{"compound": "θ-Al2Cu", "space_group": "I4/mcm", "system": "(101) surface, 3.7 Å film", "method": "EAM (force field)", "surface energy per unit area [J m-2]": 1.30}
{"compound": "HfTi2N3", "space_group": "I4/mmm, tetragonal", "system": "(110) surface, film thickness 8.7 Å", "method": "r2SCAN+rVV10", "remark": "doubtful: it includes the strain energy of another functional's geometry", "surface energy per unit area [J m-2]": 1.90}
{"compound": "GeSiCSn", "space_group": "R3m, rhombohedral", "system": "(11-20) surface, film thickness 7.5 Å", "method": "DFT (PBE)", "remark": "doubtful: it includes the strain energy of another functional's geometry", "surface energy per unit area [J m-2]": 1.04}
{"compound": "NbVC", "space_group": "P3m1", "system": "(11-20) surface, 7.5 Å film", "method": "DFT (PBEsol)", "surface energy per unit area [J m-2]": 3.34}